Simulation summary

| compound | system | theory | remark | result |
|---|---|---|---|---|
| the aqueous cleavage of the Si-Ge bond of Si(GeH3)(OH)2-GeH3 (a cluster model of SiGe) by water | 3 further explicit waters, in pure water, associative path | DLPNO-CCSD(T)/CBS//B3LYP-D4 plus ωB97M-V/SMD solvation | this method missed its lab check; in ωB97M-V/SMD it lies below a neighboring minimum, so is no barrier from that side | Gibbs energy of the first transition state relative to the separated reactants (Si-O forms and H transfer, 25 °C) 77.1 kJ/mol; Gibbs energy of the third transition state relative to the separated reactants (H transfer, 25 °C) 55.2 kJ/mol |
| hydrolytic cleavage of Si–H by liquid water in the Si(GeH3)(SiH3)2–H cluster representing SiGe | 3 further explicit waters, in pure water, associative path | LC-ωPBE-D3(BJ)/SMD//B3LYP-D4 | this method missed its lab check; in ωB97M-V/SMD it lies below a neighboring minimum, so is no barrier from that side | Gibbs energy of the first transition state relative to the separated reactants (Si-O forms and 2 H transfers, 25 °C) 118.4 kJ/mol |